[HSE06 (CP2K, on a learned potential's structure)] As migration in the +1 charge state along the Si⁰–Si²⁺–O path at the Si(110)/SiO2 interface under +1.5% strain (model A, entry 40, Si–Si distance 2.33 Å, Si–O–Si angle 145°): ΔE of the hop = 1.56 eV, migration energy = 2.22 eV